* 2H-WS2, H_i, 2H phase, experimental lattice parameters, 0 charge state, Cs symmetry: hybrid DFT (HSE06) H-S bond distance at the defect site 1.411 Å
* gaseous ReO3Br, name: bromotrioxorhenium: ωB97X-D3(BJ) zero-point energy 0.303 eV, lowest harmonic frequency 177 1/cm, highest vibrational frequency in the harmonic approximation 1102 1/cm
* InGaZnO4 quenched into the amorphous state at 3 K ps⁻¹, O atom (bonded to 1 In, 1 Ga and 2 Zn; 2.90 Å from the defect) at an O vacancy holding one H (charge +1; as H on metal; the missing O was bonded to 3 Ga; nearest metals Ga at 1.6 Å, Ga at 2.1 Å, Ga at 2.7 Å, Ga at 2.8 Å and In at 3.3 Å): LAK on r2SCAN geometries (remark: such values missed their lab check; a learned potential made the glass; includes a lasting rearrangement of the glass) electric quadrupole coupling constant C_Q of the O-17 nucleus -2.55 MHz
* one W atom on free-standing pristine graphene, at 2% biaxial tension: rev-vdW-DF2 on r2SCAN+rVV10 geometries (remark: not checked against measurements; assumes that the spin changes freely) E_b for penetration through the sheet, from the landing site 4.48 eV
* α-quartz SiO2 [P3221], F on O's site next to a vacancy of Si, charge -3, atom: F with 1 Si at 1.58 Å, part of the defect: DFT (r2SCAN) ground-state q_Bader(F) -0.84 e
* NH adsorbate on a hydroxylated α-Al2O3(0001) surface with a bridging OH coverage of 15.3 per nm², coverage 0.73 per nm², reacted: NH2 (with H from the surface, on O): ωB97M-V//r2SCAN+rVV10 (remark: not checked against measurements; other products may be lower) reactive adsorption energy relative to the gas-phase molecule (negative = exothermic) -2.14 eV
* (CH3)3CN/Mo(321), A = 1.67 nm²: optB88-vdW//rev-vdW-DF2 (remark: not checked against measurements) adlayer formation energy per adsorbate at 0.6 nm⁻², from CH4(g), NH3(g) and H2(g) 0.75 eV, adlayer formation energy per adsorbate at 1.2 nm⁻², from CH4(g), NH3(g) and H2(g) 0.73 eV, adlayer formation energy per adsorbate at 1.8 nm⁻², from CH4(g), NH3(g) and H2(g) 0.73 eV, adlayer formation energy per adsorbate at 2.4 nm⁻², from CH4(g), NH3(g) and H2(g) 0.73 eV, adlayer formation energy per adsorbate at 3.0 nm⁻², from CH4(g), NH3(g) and H2(g) 0.81 eV, adlayer formation energy per adsorbate at 3.6 nm⁻², from CH4(g), NH3(g) and H2(g) 0.89 eV
* monoclinic HfO2 [P21/c, No. 14], C_i, charge +3, spin 1/2, about C1 symmetry, nucleus: Hf with 7 O at 2.03 to 2.23 Å and 1 C at 2.62 Å, 2.62 Å from the atom with the most spin: PBEsol on HSE06 geometries (remark: this charge is never the stable one) integrated spin magnetization in the atom's Voronoi volume 0.009 electrons
* monoclinic ZrO2, H_i-O_i pair, charge 0, spin 1/2, about C1 symmetry, nucleus: Zr with 8 O at 2.10 to 2.40 Å, 2.21 Å from the atom with the most spin: r2SCAN on HSE06 geometries (remark: this charge is never the stable one; the sign means little, as η is near 1) ⁹¹Zr quadrupole coupling constant C_Q -32.8 MHz
* reaction of adsorbed CuI with adsorbed H to give adsorbed Cu and adsorbed HI on the (111) surface of copper: rev-vdW-DF2 (remark: this method missed its lab check; probably too high; no saddle, and the path may rise further; the top lies below the separated reactants or products) energy barrier of the proposed pathway from the isolated adsorbed reactants 1.61 eV
* gas-phase dissociation Co(EtCp)⁻ → Co⁻ + EtCp: ωB97M-V//ωB97X-D3(BJ) (remark: not checked against measurements; unsure, as CCSD(T) disagrees) energy change on dissociation at 0 K 2.60 eV
* gaseous WO2I: ωB97M-V//PBE0-D3(BJ) ground-state spin multiplicity (2S+1) 2
* CoSi2 [Fm-3m, No. 225], Au_Co, element-rich limits at μ_i = μ_i(pure element) or where a vacancy formation energy reaches zero, other compounds neglected: PBEsol on r2SCAN geometries (remark: not checked against measurements) E_sol(Au), Co-rich, μ_Au = E_bulk(Au) 1.96 eV, E_sol(Au), Si-rich, μ_Au = E_bulk(Au) 0.22 eV
* wurtzite GaN [P63mc, No. 186], V_Ga-V_N pair, net magnetization 1 μB (q = -1), 0 μB (q = -2): DD-r2SCAN (−1/−2) double acceptor level above the valence band 2.11 eV, (−1/−2) double acceptor level below the conduction band 1.58 eV
* substitutional Zr on the Al site at the 180° domain wall lying in the (10-10) plane of wurtzite AlN, inversion domain boundary of zigzag IDB* type, charge state +1, wall area per defect 185 Å², wall advancing as a flat plane: PBEsol on r2SCAN+rVV10 geometries (remark: not checked against measurements) domain-wall propagation barrier in the absence of the defect, at equal wall area 5.594 eV
* amorphous In-Ga-Zn-O (In:Ga:Zn = 1:3:2), Ga atom (neighbours O at 1.80, 1.82, 1.83 and 1.84 Å; nearest metal Ga at 3.04 Å), pristine structure from quench run 1: LAK ΔSCF on r2SCAN geometries (remark: not checked against measurements; a learned potential made the glass) Ga 2p core-level binding energy shift relative to the Ga average in the defect-free film -0.21 eV
* isolated neutral B–Ge atom pair, spin-polarized (unrestricted), lowest state found: scalar-relativistic r2SCAN net number of unpaired electrons at 0.8 Å 1, net number of unpaired electrons at 0.9 Å 1, net number of unpaired electrons at 1 Å 1, net number of unpaired electrons at 1.1 Å 1, net number of unpaired electrons at 1.2 Å 1, net number of unpaired electrons at 1.3 Å 1
* hydrogenated amorphous silicon carbide (SiC:H) with 42% H (modelled as Si40C44H60), reaction Si-C + H2O → Si-OH + H-C of one molecule with one Si-C bond, at one 1.88 Å bond picked as typical, with the attacked Si bonded to 4 C, and the leaving C to 2 H and 2 Si at angles of 107°, 108° and 111° to the bond: transition-state theory on r2SCAN+rVV10 (remark: not checked against measurements; the glass is a bond-switching model; no tunnelling or back reaction) base-10 logarithm of the ZPE-inclusive rate prefactor in s⁻¹ at 25 °C 13.0, log10(k/s⁻¹) at 400 °C, with the molecule already next to the bond -10.1, log10 per-bond rate (s⁻¹, equilibrated with 1 bar of gas, 400 °C) -13.4, base-10 logarithm of the ZPE-inclusive rate prefactor in s⁻¹ at 400 °C 11.9, log10(k/s⁻¹) at 900 °C, with the molecule already next to the bond -1.1, log10 per-bond rate (s⁻¹, equilibrated with 1 bar of gas, 900 °C) -5.3
* gaseous Mn(CO)4(NO), from the crystal with space group C2/c, 2 formula units per primitive cell: rev-vdW-DF2 (remark: the crystal's bond lengths may be wrong, to judge by measurements) dipole moment 0.44 D, lowest harmonic frequency 47 1/cm, average manganese–carbon bond length 1.838 Å, average manganese–nitrogen bond length 1.684 Å
* substitutional Mg atom in the top layer of Ru(10-10): RPBE on rescaled rev-vdW-DF2 geometries (remark: the same calculation in rev-vdW-DF2 missed its lab check on pure metals) substitutional formation energy E_form (Mg supplied by solid magnesium, Ru removed to solid ruthenium) -0.96 eV, impurity segregation energy, E(this site) − E(same site type 4.6 Å deep) -1.57 eV
* shorted PbTiO3-based FeCAP (P4mm phase, (001) orientation) with Pt(001) electrodes, 21 cation planes thick, ending in PbO, fcc Pt strained to fit the film, abrupt single-domain model: TASK on r2SCAN+rVV10 geometries (remark: the same calculation in r2SCAN+rVV10 missed its lab check; includes any change in the interface's bonding) ΔΦ_B for electrons (P away from electrode − P toward electrode) 0.44 eV
* gas-phase dissociative ionization e⁻ + SiMe2(SiMe3) → SiMe(SiMe3) + CH3⁺ + 2 e⁻: CCSD(T)//ωB97X-D3(BJ) (remark: not checked against measurements) thermodynamic threshold energy at 0 K 12.69 eV
* gas-phase dissociative ionization e⁻ + SnMeEt → SnMe + C2H5⁺ + 2 e⁻: CCSD(T)//ωB97X-D3(BJ) (remark: not checked against measurements) thermodynamic threshold energy at 0 K 10.29 eV
* electron-induced dipolar dissociation of gaseous GeCl(OH)2 into Cl⁻ and Ge(OH)2⁺: r2SCAN-D4//ωB97X-D3(BJ) (remark: not checked against measurements) thermodynamic threshold energy at 0 K 8.02 eV